DFT results

Task: estimate the r2SCAN+rVV10 result for ZrAgCsTe$_{3}$ (space group Cmcm, No. 63).
Answer: net magnetization 0.00 Bohr magnetons per atom

Task: estimate the DFT (r2SCAN) result for Fe2TiAl (space group Fm-3m).
Answer: net magnetization 0.29 Bohr magnetons per atom
Experimentally, Fe2TiAl (phase not stated) has a saturation moment per atom of 0.0275 μB (4.2 K).

Task: estimate the DFT (r2SCAN) result for B1 barium monotelluride.
Answer: net magnetization 0.00 Bohr magnetons per atom

Q: What does DFT (r2SCAN) give for Nb$_{2}$NdCsO$_{7}$ (space group Pmc2$_{1}$, No. 26) (remark: 4f moments left out)?
A: The net magnetization is 0.00 Bohr magnetons per atom.

Task: estimate the DFT (r2SCAN) result for TiRb$_{2}$TeO$_{6}$ (space group R3, No. 146).
Answer: net magnetization 0.00 Bohr magnetons per atom

Task: estimate the DFT (r2SCAN) result for Sm2MgGe2 (space group No. 127) (remark: 4f moments left out).
Answer: net magnetization 0.00 Bohr magnetons per atom

Q: What does r2SCAN+U give for FeCuNa$_{2}$O$_{4}$ (space group P2/m, No. 10) (remark: the magnetic order is undecided)?
A: The net magnetization is 0.00 Bohr magnetons per atom.

Task: estimate the DFT (r2SCAN) result for CuRhZr (space group Pnma, No. 62).
Answer: net magnetization 0.00 Bohr magnetons per atom

Q: What does r2SCAN+rVV10 give for Ti$_{3}$Y$_{2}$O$_{9}$ (space group Pnma, No. 62)?
A: The net magnetization is 0.00 Bohr magnetons per atom.

Task: estimate the r2SCAN+U result for V$_{3}$Sr$_{4}$O$_{10}$ (space group I4/mmm, No. 139) (remark: the magnetic order is undecided).
Answer: net magnetization 0.00 Bohr magnetons per atom

Q: What does DFT (PBEsol) give for ε-FeSi-type nickel monosilicide?
A: The net magnetization is 0.00 Bohr magnetons per atom.

Task: estimate the DFT (r2SCAN) result for Y3CuSiSe7 (space group P63).
Answer: net magnetization 0.00 Bohr magnetons per atom

Task: estimate the r2SCAN+rVV10 result for Sn$_{4}$Pd$_{15}$Hf (space group P4/mmm, No. 123).
Answer: net magnetization 0.00 Bohr magnetons per atom

Q: What does DFT (r2SCAN) give for Mg2GeO4 (space group Fd-3m)?
A: The net magnetization is 0.00 Bohr magnetons per atom.

Q: What does DFT (r2SCAN) give for Mg$_{6}$SeS$_{5}$ (space group C2/m, No. 12)?
A: The net magnetization is 0.00 Bohr magnetons per atom.

Task: estimate the r2SCAN+rVV10 result for KCu3As2 (space group C2/m).
Answer: net magnetization 0.00 Bohr magnetons per atom

Task: estimate the r2SCAN+U result for Ba2CeCu4O8 (space group Cmmm).
Answer: net magnetization 0.00 Bohr magnetons per atom

Q: What does DFT (r2SCAN) give for IrHf$_{6}$Sb$_{2}$ (space group P-62m, No. 189)?
A: The net magnetization is 0.00 Bohr magnetons per atom.

Q: What does DFT (r2SCAN) give for dibarium silicide (space group Pnma, No. 62)?
A: The net magnetization is 0.00 Bohr magnetons per atom.

Q: What does HSE06+D3 give for ordered As$_{2}$Te$_{1.5}$S$_{1.5}$ (space group Pmc2$_{1}$, No. 26)?
A: The net magnetization is 0.00 Bohr magnetons per atom.

Task: estimate the hybrid DFT (HSE06) result for Dy$_{2}$PbS$_{4}$ (space group Pnma, No. 62) (remark: 4f moments left out).
Answer: net magnetization 0.00 Bohr magnetons per atom

Q: What does r2SCAN+rVV10 give for AgSn2As3 (space group Cc)?
A: The net magnetization is 0.00 Bohr magnetons per atom.

Q: What does DFT (r2SCAN) give for AlCa$_{2}$O$_{3}$Br (space group P4/nmm, No. 129)?
A: The net magnetization is 0.00 Bohr magnetons per atom.

Task: estimate the rev-vdW-DF2 result for antimony selenide bromide (space group Pnma, No. 62).
Answer: net magnetization 0.00 Bohr magnetons per atom